Computed values

Compound & Space group & Case & Method & Result \\
\hline
RuCo3CuAl3 & P4mm & neutral Ru-on-Al antisite (next to 8 Al, 4 Co, 1 Cu and 1 Ru), 32-atom cell & SOGGA & density of states within about 0.4 eV of the Fermi energy 0.800 states/eV per atom; electron spin polarization in an energy window around E$_{F}$ -49.89 %; net spin magnetization integrated over the cell 16.27 Bohr magnetons; maximum site-projected spin moment 1.692 Bohr magnetons \\
monoclinic titanium palladium sulfide (Ti$_{4}$PdS$_{8}$) & C2/m, No. 12 & P atom occupying a S lattice site (site 1 of 3), 1/16 substitution & DFT-PBEsol & substitution energy 1.41 eV \\